First-principles data

a single W adatom on one layer of pseudomorphic Pt on Ir(111); r2SCAN+rVV10 (remark: not checked against measurements; the added element's arrangement is assumed); hopping diffusion barrier in the easiest direction: 0.295 eV; barrier for exchange with a surface atom: 0.675 eV
N_1 on monolayer WS₂; HSE06//r2SCAN+rVV10 (remark: the same calculation in r2SCAN+rVV10 missed its lab check on barriers; it may desorb before it hops; the adatom is metastable, as it's lower once it enters or rearranges the surface; it may sink or react before it hops; the saddle lies beneath the surface); hopping diffusion barrier in the easiest direction: 1.450 eV
monoclinic HfO₂, (S_O + Ti_Hf) complex, charge -2, spin 1, on the O site with 3 Hf at a mean 2.08 Å, about C1 symmetry, nucleus: Ti with 6 O at 2.16 to 2.31 Å and 1 S at 2.33 Å, part of the defect and with the most spin; hybrid DFT (HSE06) (remark: transition-metal guests' couplings missed their lab check; much of the isotropic part may be the PAW potential's error; the orbital term is left out, and may be large); principal ⁴⁷Ti hyperfine value (smallest in size): 30.7 MHz; principal ⁴⁷Ti hyperfine value (middle in size): 39.0 MHz; principal ⁴⁷Ti hyperfine value (largest in size): 40.0 MHz; core-polarization part of the isotropic ⁴⁷Ti hyperfine coupling: 47.3 MHz
reaction of [Bi(C₂H₃O₂)(H₂O)₆]²⁺ with C₂H₃O₂⁻ in water to give [Bi(C₂H₃O₂)₂(H₂O)₅]⁺ and H₂O, ligand, in any protonation state: acetate; ωB97M-V/C-PCM//B3LYP-D4 with no outer waters (remark: the same calculation in ωB97M-V/SMD missed its lab check); log10 of the binding constant at 25 °C: 14.9
amorphous indium gallium zinc oxide with an atomic ratio of In:Ga:Zn = 3:1:1, In atom (bonded to 5 O; to 6 O without the defect; 2.01 Å from the defect) at an O vacancy (charge 0; the missing O was bonded to 3 In; nearest metals In at 1.7 Å, In at 1.9 Å, In at 2.0 Å, In at 3.6 Å and Zn at 3.7 Å); LAK on r2SCAN geometries (remark: such values missed their lab check, which had only other elements; a learned potential made the glass); quadrupole coupling C_Q of ¹¹⁵In: 185 MHz
amorphous In-Ga oxide (In:Ga = 1:1), O atom (of a hydroxyl; neighbours In at 2.16 Å (which has 5 O), In at 2.36 Å (6 O); H at 0.976 Å; 0.98 Å from the defect) at interstitial H (charge +1; as a hydroxyl; nearest metals In at 2.6 Å, In at 2.6 Å, In at 3.0 Å, In at 3.4 Å and In at 3.4 Å), 1 eV broadening, energy scale calibrated to ZnO's measured peak; r2SCAN with a full core hole (remark: such values missed their lab check; a learned potential made the glass); onset of the O K-edge absorption (where the cross-section reaches 0.25 Mb): 533.04 eV; centroid of the O K-edge absorption (over 528 to 548 eV): 538.71 eV; peak energy of the O K-edge absorption (1st of 2 peaks): 535.5 eV; peak energy of the O K-edge absorption (2nd of 2 peaks): 538.5 eV
zinc-blende SiC, point defect Y_Si, in the q = -1 charge state; HSE06 (partly with r2SCAN force constants) + T-matrix (remark: not checked against measurements; the defect's scattering is probably a little low; a charged defect's resonance can depend on the cell's size; from a small supercell, whose images affect the defect strongly); lowest resonant phonon-scattering frequency (sharp or broad, from the scattering phase shifts): 4.1 THz
β-Si₃N₄(0001) with NH₂ at 6.0 × 10¹⁴ cm⁻² and NH at 6.0 × 10¹⁴ cm⁻², reaction N-H* + SiMe2(OMe)2 → N-SiMe2(OMe)* + MeOH (first ligand exchange), 1.50 nm² supercell; RPBE//r2SCAN+rVV10 (remark: not checked against measurements); adsorption energy before reaction (negative if bound): 0.20 eV; reaction energy (from the separated reactants to the separated products): 0.70 eV; reaction energy (from the separated reactants to the adsorbed products, before desorption): 0.81 eV; desorption energy of the gaseous product: -0.11 eV
F-43m AlSb host with sulfur incorporated at 3.12% of the antimony lattice positions (5.4×10²⁰ cm⁻³), neutral dopants in a periodic supercell, lattice constants fixed at the undoped r2SCAN+rVV10 values, without SOC; DFT (r2SCAN) (remark: not checked against measurements); calculated band gap of the undoped host: 1.469 eV
gaseous YH(OiPr)2, name: hydridodiisopropoxoyttrium; binary-encounter-Bethe (BEB) theory on Hartree-Fock orbitals with an ωB97M-V threshold (remark: not checked against measurements); total electron-impact ionization cross section at 70 eV: 23.1 Å²; total electron-impact ionization cross section at 100 eV: 22.8 Å²; total electron-impact ionization cross section at 200 eV: 18.4 Å²; total electron-impact ionization cross section at 500 eV: 10.9 Å²; total electron-impact ionization cross section at 1000 eV: 6.66 Å²
transition state of the gas-phase ligand exchange Ir(hfac)(CO)2 + BH3 → IrH(CO)2 + BH2OC(CF3)(CHC(CF3)(O)), singlet path, step 1 of 2; hfac: hexafluoroacetylacetonate; ωB97X-D3(BJ); Ir-O distance (bond that the reaction breaks): 2.10 Å; Ir-O Mayer bond order (bond that the reaction breaks): 0.63; B-H distance (bond that the reaction breaks): 1.23 Å; B-H Mayer bond order (bond that the reaction breaks): 0.89; Ir-H distance (bond that the reaction forms): 2.25 Å; Ir-H Mayer bond order (bond that the reaction forms): 0.07
bare (0001)-oriented slab of hexagonal La₂O₃, surface O atom (bonded to H and 3 La; 0.5 Å above the adsorbate-free surface's top heavy atom) beside reacted HF (split into F (on La) and H (on O)), surface concentration Γ = 0.83 nm⁻²; PBEsol ΔSCF on r2SCAN+rVV10 geometries (remark: its lab check passed, but had no case like this; other products may be lower; a little less sure, as it converged slowly); core-level O 1s binding energy (from the vacuum level of the adsorbate-free surface, calibrated to one measured line): 535.91 eV
SiOCN glass (H atomic fraction 11%, model stoichiometry Si₄₀O₄₀N₁₈C₁₀H₁₄), reaction Si-N + H2S → Si-SH + H-N of one molecule with one Si-N bond, at one Si–N bond taken as typical, 1.74 Å long and at 107° and 139° to the leaving atom's other bonds, attacked Si coordinated to 3 O and 1 N, leaving N to 1 H and 2 Si; rev-vdW-DF2 on r2SCAN+rVV10 geometries (remark: the same calculation in r2SCAN+rVV10 missed its lab check on reaction energies; the glass is a bond-switching model; the attacked bond doesn't fully break); reaction energy (from the free gas and the empty glass, negative if favourable): 1.40 eV
monoclinic ZrO₂ in P2₁/c, (Mg_Zr + Y_Zr) complex, q = 0, S = 1/2, approximately C1 symmetry; r2SCAN on HSE06 geometries; net spin on all the Mg atoms: 0.00 electrons; net spin on all the O atoms: 1.01 electrons; net spin on all the Y atoms: 0.00 electrons; net spin on all the Zr atoms: -0.02 electrons
aqueous [TiCl(OH)4(H2O)]²⁻, octahedral, doublet; B3LYP-D4/C-PCM with 12 explicit outer waters; mean bond length from Ti to Cl: 2.822 Å; mean bond length from Ti to hydroxide: 1.990 Å; mean bond length from Ti to water: 2.439 Å; number of hydrogen bonds donated to the outer waters: 5; number of hydrogen bonds accepted from the outer waters: 11
cubic Mo₃Si in Pm3̄n, free-standing 0.18 nm thick (100) film, 1-layer slab, top and bottom faces Mo/Si-terminated; PBEsol on rescaled r2SCAN geometries (remark: partly reconstructed from the ideal cut; functionals differ widely on its moments); largest atomic magnetic moment: 0.00 μB